Si: silicon with 2 Si added, structure cc2578
functional: PBEsol
energy relative to the starting structure: 0.76 eV